First-principles data

Calculations on oxygen interstitial close to the amorphous HfO₂/amorphous InGaZn₄O₇ interface (distance to interface 2 = 0.1 Å, in a-HfO₂, CN(O) = 1 at q = +2, CN(Hf) = 2 and CN(In) = 1 at q = -2) with TASK (remark: one site in one model; the same calculation in HSE06 missed its lab check) yield an Et − Ev (+1/0), a-InGaZn₄O₇ of 1.11 eV.